DFT results

crystal & symmetry & case & theory & remark & result \\
\hline
ordered Ge$_{0.25}$Sn$_{0.75}$C & R3m & - & DFT-PBEsol & - & near-Fermi-level density of states (DOS, window half-width ≈ 0.2 eV) 0.172 states/eV per atom \\
TiRuHfN$_3$ & Imm2 & - & revPBE & - & near-Fermi-level density of states (DOS, window half-width ≈ 0.2 eV) 0.377 states/eV per atom \\
AlPtCoTi & P4mm & - & DFT-PBEsol & - & near-Fermi-level density of states (DOS, window half-width ≈ 0.2 eV) 0.841 states/eV per atom; ⟨v$_F$⟩ 2.912 10⁵ m/s; G$_{VRH}$ 34.06 GPa; Hill Young's modulus E$_H$ 96.60 GPa; elastic modulus C$_{11}$ 211.7 GPa; elastic modulus C$_{12}$ 206.8 GPa \\
Hg$_4$Ni & Im$\bar{3}$m & at 6 GPa & r²SCAN+rVV10 & doubtful & near-Fermi-level density of states (DOS, window half-width ≈ 0.2 eV) 0.253 states/eV per atom \\
CoPt$_3$Si$_4$ & Pm & - & DFT-PBEsol & - & near-Fermi-level density of states (DOS, window half-width ≈ 0.2 eV) 0.263 states/eV per atom \\
HfRuPb$_2$O$_6$ & I4/m & - & DFT-PBE & - & near-Fermi-level density of states (DOS, window half-width ≈ 0.2 eV) 0.292 states/eV per atom; spin polarization ratio near the Fermi energy -94.59 %; maximum local spin moment 1.367 Bohr magnetons \\
MoN & P63/mmc & +1.6% biaxial strain in the (10-10) plane, other dimensions held & DFT-PBE & - & near-Fermi-level density of states (DOS, window half-width ≈ 0.2 eV) 0.422 states/eV per atom; E(ε) − E(0) 13.60 meV per atom; average in-plane stress (σ$_{xx}$ + σ$_{yy}$)/2 (tensile > 0) 12.92 GPa \\
ZrN & P6$_3$/mmc & -1.5% biaxial strain in the (0001) plane & DFT-r2SCAN & - & near-Fermi-level density of states (DOS, window half-width ≈ 0.2 eV) 0.276 states/eV per atom \\